Task: estimate the r2SCAN result for the (001) surface plane of ZrSb [Cmcm] (terminated by Sb over Zr).
Answer: surface energy 1.18 J/m2

Task: estimate the r2SCAN with HSE06 band edges result for substitutional nitrogen on the sulfur site in Dy3AgGeS7 [P63] (growth environment most conducive to this defect, lattice site 6c (0.1, 0.58, 0.65)) (remark: further charges may be stable).
Answer: formation energy with Fermi level at valence band top (charge +3) 1.98 eV, formation energy with Fermi level at valence band top (charge +2) 2.63 eV, formation energy with Fermi level at valence band top (charge +1) 3.26 eV and formation energy with Fermi level at valence band top (charge -1) 3.58 eV